{"compound": "c-indium(III) oxide", "system": "F interstitial next to Hf on the In site, 0 charge state, on the indium site with 6 oxygen neighbors between 2.13 and 2.23 Å", "method": "r²SCAN", "remark": "such values missed their lab check, which had only other elements", "initial-state In 3d core-level binding-energy shift relative to the perfect crystal, averaged over 2 atoms 2.9 Å from the defect center [eV]": 0.04, "ΔE_B(In 3d) w.r.t. perfect bulk (initial-state approx., 1 atom, 3.1 Å from defect center) [eV]": 0.14, "ΔE_B(In 3d) w.r.t. perfect bulk (initial-state approx., 1 atom, 3.9 Å from defect center) [eV]": -0.19, "ΔE_B(In 3d) w.r.t. perfect bulk (initial-state approx., 1 atom, 4.2 Å from defect center) [eV]": 0.17, "ΔE_B(In 3d) w.r.t. perfect bulk (initial-state approx., 1 atom, 5.3 Å from defect center) [eV]": -0.20}